Computed values

formula, case, theory, remark, "log10 of the rate constant of crossing the barrier in s⁻¹ (from the adsorbed state, 25 °C)", "log10 of the rate constant of crossing the barrier in s⁻¹ (from the adsorbed state, 250 °C)", "log10 of the rate constant of crossing the barrier in s⁻¹ (from the adsorbed state, 600 °C)"
β-Si3N4(0001) with 6.0 NH2 and 6.0 NH per nm², "etch step (*N)2(*NH)HfF + HF(g) + H2O(g) → (*N)2HfF2···*NH2 + H2O(g) (HF adding across the Hf-N back bond (to *NH), with H2O as the proton's relay; Hf in place of the reacting Si atom; the site also has a dative bond to *NH), 1.50 nm² cell", transition-state theory on rev-vdW-DF2//r2SCAN+rVV10, r2SCAN+rVV10 missed its lab check on barriers, 7.2, 9.8, 11.2